Computed values

Compound  Space group  Theory  Formation energy from the elements [eV per atom]
Hf₂TiPd₄P₄  Pm  DFT (r2SCAN)  -0.97
Ni3AgZn4  R-3m  DFT (r2SCAN)  -0.14
La₃Rh₉P₂  P-3m1  DFT (r2SCAN)  -0.85
ZnInON  Pca2₁  DFT (r2SCAN)  -0.83
Cu2Cr2O7  Fdd2  r2SCAN+U  -1.40
K₂CaCeO₄  P2/m  DFT (r2SCAN)  -2.79
Tl₂PdBr₂Cl₂  Cmmm  r2SCAN+rVV10  -0.87
Fr₂TiTe₃  Cmcm  r2SCAN+rVV10  -1.11
VPd₅Pt₅  P1  DFT (r2SCAN)  -0.18
Na₃ErSb₂Te₆  C2/m  r2SCAN+rVV10  -0.87
YPt₆Sb  P4/mmm  DFT (r2SCAN)  -0.62
LiYGa₄  P-6m2  DFT (r2SCAN)  -0.57